monoclinic VMnFe4 (P2/c, No. 13) | r²SCAN | magnetisation 1.77 T | spin polarisation at Fermi level -7 %
tetragonal SrCo4B4 (P4_2/n, No. 86) | r²SCAN | magnetisation 0.25 T | spin polarisation at Fermi level 85 %
monoclinic NiRuP4 (P2/m, No. 10) | r²SCAN | magnetisation 0.038 T | spin polarisation at Fermi level 64 %
cubic Ti6In2C (Fm-3m, No. 225) | r²SCAN | magnetisation 0.42 T | spin polarisation at Fermi level 2 %
monoclinic Rb2KPuBr6 (P2_1/c, No. 14) | r2SCAN+U | magnetisation 0.15 T
monoclinic Rb2CuV2O4(PO4)2 (P2_1/c, No. 14) | r2SCAN+U | magnetisation 0.043 T
monoclinic VRh2Pt6 (C2/m, No. 12) | r²SCAN | magnetisation 0.11 T | spin polarisation at Fermi level -12 %
cubic ZnNpF6 (Fm-3m, No. 225) | r²SCAN | magnetisation 0.24 T
monoclinic Li2LaCeSe4 (P2/m, No. 10) | r2SCAN+rVV10 | magnetisation 0.058 T
rhombohedral Fe2Co4AlSi (R-3m, No. 166) | r²SCAN | magnetisation 1.44 T | spin polarisation at Fermi level 100 %; vs measured: Co2FeAl0.5Si0.5 (alloy, Heusler, Fm-3m): saturation moment per atom = 1.38 μB (epitaxial film, low temperature, SQUID magnetometry)
orthorhombic Ba2MnUTe5 (Cmc2_1, No. 36) | r2SCAN+rVV10 | magnetisation 0.25 T
FeCo3 (P4/mmm) | r²SCAN | magnetisation 2.16 T | spin polarisation at Fermi level -58 %
orthorhombic CuC2O4·3H2O (Pcca, No. 54) | r2SCAN+U+rVV10 | magnetisation 0.076 T
NbMnRu2 (P4/mmm) | r²SCAN | magnetisation 0.79 T | spin polarisation at Fermi level 57 %
trigonal Ra3YbNb2O9 (P-3m1, No. 164) | r²SCAN | magnetisation 0.001 T | spin polarisation at Fermi level -79 %
trigonal Ni4B2S6O25 (P-3, No. 147) | r2SCAN+U | magnetisation 0.23 T